Computed values

According to rev-vdW-DF2, Ti6Pt7Al16 in #225 has a formation energy from the elements of -0.81 eV/atom.

According to PET-OMAD-S (machine-learned potential), Ba3Zn2Pb4 in #12 has a formation energy from the elements of -0.41 eV/atom.

According to r2SCAN meta-GGA, Pb4Sn3S7 in R3m has a formation energy from the elements of -0.55 eV/atom.

According to rev-vdW-DF2, Hf4TaNbSe6Te6 in #1 (remark: doubtful: it includes the strain energy of another functional's geometry) has a formation energy from the elements of -0.93 eV/atom.

According to SevenNet-0 (machine-learned potential), Ti4TaV3N4 in I4mm has a formation energy from the elements of -1.16 eV/atom.

According to MACE-MPA-0 (machine-learned potential), CoRuPt2Ni6Al6 in Imm2 has a formation energy from the elements of -0.54 eV/atom.

At the HSE06 hybrid DFT level, Nb6CuAs2 in #189 shows a formation energy from the elements of -0.36 eV/atom.

According to DFT (PBEsol), CoNiCuAl in #216 has a formation energy from the elements of -0.25 eV/atom.

At the PET-OMAD-S (machine-learned potential) level, Ca3Ag2Al7 in #166 shows a formation energy from the elements of -0.32 eV/atom.

According to PET-OMat-S (machine-learned potential), Fe2Co3Pd2 in #12 has a formation energy from the elements of 0.04 eV/atom.

At the DFT-LDA level, FeNi5 in #123 (remark: doubtful: it includes the strain energy of another functional's geometry) shows a formation energy from the elements of -0.01 eV/atom.

At the r2SCAN meta-GGA level, YBiO4 in C2/c shows a formation energy from the elements of -2.21 eV/atom.